{"formula": "Rb2NaAlAs2", "sg": "Ibam", "xc": "r2SCAN+rVV10", "field gradient Vzz (As) [×10²¹ V/m²]": -7.75, "field gradient's asymmetry (As)": 0.07, "quadrupole coupling size (As) [MHz]": 58.3, "highest NQR line (As) [MHz]": 29.2}
{"formula": "cubic quadruple perovskite CdMn7O12", "xc": "r2SCAN+U", "log moment slope with log volume": 0.35, "hydrostatic bulk modulus [GPa]": 203}